First-principles data

r2SCAN run on monoclinic Al1 Ge1 Mg1 N3 (Cc, no. 9) finished: volume = 11.3 Å³/atom
r2SCAN run on orthorhombic Ni3 Sc1 (101) surface (Pmc2_1, no. 26) finished: E_surf = 2.08 J m⁻²